TaC in Fm3̄m, no. 225, Bi impurity, chemical-potential range limited by precipitation of the pure elements or by vacancies forming spontaneously, without other compounds as competing phases; PBEsol on r2SCAN geometries (remark: the same calculation in r2SCAN missed its lab check; this route is in doubt); activation energy for Ta-vacancy-mediated diffusion at equilibrium under Ta-rich conditions, referenced to the most stable site: 8.30 eV; activation energy for Ta-vacancy-mediated diffusion at equilibrium under C-rich conditions, referenced to the most stable site: 7.87 eV
Ta₂C in P3̄m1, no. 164, Ca impurity, chemical-potential range limited by precipitation of the pure elements or by vacancies forming spontaneously, without other compounds as competing phases; RPBE on r2SCAN geometries (remark: the same calculation in r2SCAN missed its lab check); activation energy for Ta-vacancy-mediated diffusion at equilibrium under Ta-rich conditions, referenced to the most stable site: 7.91 eV; activation energy for Ta-vacancy-mediated diffusion at equilibrium under C-rich conditions, referenced to the most stable site: 6.92 eV